We ran PBEsol+DMFT at 600 K with a fixed double counting on Fe3GaSi2 in P2_12_12_1, orthorhombic (double counting: fixed, bands: pbesol, kelvin: 600) and found that its magnetic ions' share of the states at the poorer edge of the gap by DMFT, taken as 0 if there is no gap or a wide band sets it is 0.00 % and its mean lasting moment of the Fe atoms by DMFT is 0.60 μB.

We ran r2SCAN on FeSbTe in P2_1/c, monoclinic and found that its bulk modulus is 72 GPa.

When BaCuB2O5 in C2, monoclinic (transition: either) is calculated with HSE06 fit to orders, the Curie-Weiss temperature by the fit to orders in HSE06 is 3 K.

When Ba3PbF8 in I4/mmm, tetragonal is calculated with r2SCAN, the electronic permittivity by r2SCAN is 2.47.

When CoAlSi in Pnma, orthorhombic (temperature: 1600) is calculated with PET-MAD, the difference between the largest and the smallest expansion along the cell's axes, from 300 K to 1600 K, in dynamics under a universal potential is 4.2 10⁻⁶/K.

We ran r2SCAN on Y4Rh7As6 in Im-3m, cubic and found that its bulk modulus is 148 GPa.

We ran r2SCAN with independent particles and G0W0's gap, at 589 nm on TiSn2O6 in P4_2/mnm, tetragonal (gap: G0W0, wavelength: 589, thickness: 500) and found that its refractive index at 589 nm, if that lies below the direct gap is 2.09 and its birefringence at 589 nm, if that lies below the direct gap is 0.119.

We ran r2SCAN on HfNiSi in Pnma, orthorhombic and found that its volume is 14 Å³/atom.